First-principles data

According to harmonic transition-state theory on optB88-vdW//rev-vdW-DF2, the reaction of adsorbed MoO₂F₂ with adsorbed H to give adsorbed MoO₂F and adsorbed HF on Mo(110) pre-covered with 10.7 H atoms per nm² (supercell area of 1.12 nm²) (remark: the same calculation in rev-vdW-DF2 missed its lab check on clean surfaces' barriers; the barrier may be too high, as the path starts above the reactants' lowest state; only an estimate, as no saddle converged; may be too fast, as any rise to the separated fragments isn't counted) has a log₁₀(k_1/s⁻¹), forward step, per site with θ = 1 for each adsorbed reactant, T = 200 °C of -6.7, a log₁₀(k_1/s⁻¹), forward step, per site with θ = 1 for each adsorbed reactant, T = 300 °C of -3.2 and a log₁₀(k_1/s⁻¹), forward step, per site with θ = 1 for each adsorbed reactant, T = 400 °C of -0.7.
According to ωB97M-V//ωB97X-D3(BJ), gaseous Zr(NH2)2 (name: diamidozirconium) has a Zr 5s character of the excess-electron orbital in the relaxed anion of 64 %, a Zr 4d character of the excess-electron orbital in the relaxed anion of 18 %, a fraction of the relaxed anion's excess-electron orbital outside the occupied free-atom shells of 14 % and an RMS radius of the excess-electron orbital in the relaxed anion of 2.8 Å.
According to transition-state theory on optB88-vdW//r²SCAN+rVV10, the reaction [C2F3O2]* + HfCl4 → Cl* + [C2F3O2]HfCl3* at a full inhibitor layer of CF3COOH (bound by CF3COOH + OH* → C2O2F3* + H2O; 4.2 per nm²), less one molecule per cell, on a-HfO₂ with an OH site density of 6.7 sites/nm² (1.19 nm² supercell, gas pressure 10 Pa) (remark: not checked against measurements; an unconfirmed saddle; one patch of a glass that a learned potential made; the product can fall back, so it assumes a further step that takes 1 s; with estimated vibrations) has a log10 of the net rate per site in s⁻¹ at 150 °C, ignoring competing reactions of -7.8, a log10 of the net rate per site in s⁻¹ at 250 °C, ignoring competing reactions of -9.1 and a log10 of the net rate per site in s⁻¹ at 350 °C, ignoring competing reactions of -9.9.
At the r²SCAN+rVV10 level, a free-standing (111) film of 5 cation layers cut from polar orthorhombic (Pca21) Hf0.5Zr0.5O2 (polar axis c, Hf and Zr in alternate planes, with 1 × (Cl⁻ added on the positive face and H⁺ added on the negative face) per 45 Å² cell) (remark: not checked against measurements) shows a layer-averaged bond length for cation layer 1 (layer 1 at the positive polar face) of 2.157 Å, a layer-averaged bond length for cation layer 2 (layer 1 at the positive polar face) of 2.139 Å, a layer-averaged bond length for cation layer 3 (layer 1 at the positive polar face) of 2.140 Å, a layer-averaged bond length for cation layer 4 (layer 1 at the positive polar face) of 2.139 Å and a layer-averaged bond length for cation layer 5 (layer 1 at the positive polar face) of 2.119 Å.